Computed values

crystal  symmetry  system  functional  remark  result
La3Al2Sn2  Immm  (010) surface, 6.8 Å film  DFT (r2SCAN)  -  density of states within about 0.2 eV of the Fermi level 0.925 states/eV per atom
cubic Nb<sub>3</sub>Ti  Fm-3m  -  OFR2  -  density of states within about 0.2 eV of the Fermi level 1.795 states/eV per atom; mean Fermi velocity 3.999 10⁵ m/s
La3GeN  P4/mbm  -  r2SCAN+rVV10+SOC  -  density of states within about 0.2 eV of the Fermi level 0.790 states/eV per atom
tetragonal SnNi<sub>2</sub>La<sub>2</sub>  P4/mbm  -  DFT (PBEsol)  -  density of states within about 0.2 eV of the Fermi level 0.735 states/eV per atom; shear modulus (Hill average) 31.22 GPa; Young's modulus (Hill average) 82.80 GPa; elastic constant C11 107.5 GPa; elastic constant C12 59.03 GPa; elastic constant C13 68.40 GPa
rhombohedral Cr<sub>3</sub>TiTe<sub>8</sub>  R-3m  ultrathin sheet, 1 layer  rev-vdW-DF2  -  density of states within about 0.2 eV of the Fermi level 0.488 states/eV per atom; spin polarisation near the Fermi level 51.03 %; largest spin moment on one atom 2.662 μB
tetragonal AgLa<sub>3</sub>Mg<sub>2</sub>(1 0 1) slab  P4/mmm  11.0 Å film  DFT-LDA  -  density of states within about 0.2 eV of the Fermi level 1.207 states/eV per atom
AuCu3Al2  I41/amd  (001) surface, 5.7 Å film  r2SCAN+rVV10  doubtful  density of states within about 0.2 eV of the Fermi level 0.262 states/eV per atom
tetragonal Ni<sub>2</sub>PdPt<sub>2</sub>Fe<sub>5</sub>(1 1 0) slab  P4/mmm  5.6 Å film  DFT (PBEsol)  -  density of states within about 0.2 eV of the Fermi level 0.913 states/eV per atom; largest spin moment on one atom 3.203 μB